## As1 Cu1 P1 Y1 [P4/nmm]
PET-OMAD-S (machine-learned potential) results
mean atomic volume: 17 Å³ per atom